Computed values

MgHg2Te3 in Imm2, Be substituting for Mg, 1 in 5
functional: PET-OMAD-S (machine-learned potential)
energy of substitution: 1.03 eV

Hf3Si2 in P4/mbm, Au_{Hf} (4-fold site), sublattice concentration 1/24
functional: r²SCAN+SOC
remark: doubtful: it includes the strain energy of another functional's geometry
energy of substitution: 0.95 eV

GaInSSe in P2/m, Pb_{In}, sublattice concentration 1/8
functional: DFT (r2SCAN)
remark: doubtful: it includes the strain energy of another functional's geometry
energy of substitution: 1.67 eV

NiTa3 in Pm-3n, Hf_{Ta}, sublattice concentration 1/24
functional: r²SCAN+SOC
energy of substitution: -0.03 eV

Ag4Al5 in C2/m, Mg substituting for Ag (next to 5 Ag and 7 Al), 1 in 12
functional: DFT-LDA
remark: doubtful: it includes the strain energy of another functional's geometry
energy of substitution: 0.05 eV

Au3Cu in Pm-3m, Al substituting for Au, 1 in 24
functional: hybrid DFT (HSE06)
energy of substitution: -0.85 eV

wurtz-stannite CdAg2SiS4, Sb_{Si}, sublattice concentration 1/4
functional: DFT (PBEsol)
energy of substitution: 2.50 eV

V3Zr3C in Fd-3m, Si_{C}, sublattice concentration 1/4
functional: r²SCAN-L
remark: doubtful: it includes the strain energy of another functional's geometry
energy of substitution: 1.87 eV

CdO in P3m1, Al_{Cd} (site 2 of 6), sublattice concentration 1/24
functional: BEEF-vdW
remark: doubtful: it includes the strain energy of another functional's geometry
energy of substitution: -4.63 eV

BeO in P4_2/mnm, Ge_{Be}, sublattice concentration 1/16
functional: SOGGA11
energy of substitution: 6.99 eV

PdRb2I2Br4 in I4/mmm, Cl_{Br}, sublattice concentration 1/16
functional: DFT (PBEsol)
energy of substitution: -0.19 eV

Ga7InTe3Se5 in P3m1, P_{Se} (site 3 of 5), sublattice concentration 1/15
functional: r²SCAN+D3(BJ)
energy of substitution: 1.43 eV

Ga4N3As in Cm, Mg_{Ga} (next to 3 N), sublattice concentration 1/16
functional: DFT (r2SCAN)
energy of substitution: -0.66 eV

laurionite-type BaHOI, Y_{Ba}, sublattice concentration 1/8
functional: SOGGA
remark: doubtful: it includes the strain energy of another functional's geometry
energy of substitution: 1.71 eV

La5Si3O in P6_3/mcm, Cl_{O}, sublattice concentration 1/4
functional: hybrid DFT (HSE06)
energy of substitution: 2.22 eV

Bi4Cu3La3 in I-43d, As_{Bi}, sublattice concentration 1/16
functional: SevenNet-0+D3(BJ) (machine-learned potential)
energy of substitution: -0.27 eV

NbTe4 in C2/c, Bi_{Nb}, sublattice concentration 1/6
functional: N12
remark: doubtful: it includes the strain energy of another functional's geometry
energy of substitution: 2.48 eV

Ni2MgO4 in I4_1/amd, Ga_{Mg}, sublattice concentration 1/4
functional: DFT-LDA
remark: doubtful: it includes the strain energy of another functional's geometry
energy of substitution: 1.17 eV

LT-PtTiGe, Zr_{Pt}, sublattice concentration 1/8
functional: DFT-LDA
remark: doubtful: it includes the strain energy of another functional's geometry
energy of substitution: 5.97 eV

Mo3WS2Se6 in Pm, Cr_{Mo} (site 2 of 3), sublattice concentration 1/6
functional: PET-OMat-S (machine-learned potential)
remark: doubtful: it includes the strain energy of another functional's geometry
energy of substitution: 0.63 eV

HfZr2Ti5N4 in Pmm2, Sn substituting for Ti (site 4 of 4), 1 in 15
functional: PET-OMAD-S (machine-learned potential)
energy of substitution: 3.21 eV

Ge in P4_32_12, Li_{Ge} (site 1 of 2), sublattice concentration 1/48
functional: r²SCAN+rVV10+SOC
remark: doubtful: it includes the strain energy of another functional's geometry
energy of substitution: 1.49 eV

MnYbSb2 in P4/nmm, Fe_{Mn}, sublattice concentration 1/8
functional: DFT (PBEsol)
energy of substitution: 0.24 eV

RuB in P-6m2, Ag substituting for Ru, 1 in 18
functional: DFT (PBEsol)
remark: doubtful
energy of substitution: 3.55 eV